Q: What does r2SCAN give for Ca2Al3 [Fdd2]?
A: The formation enthalpy is -0.28 eV per atom.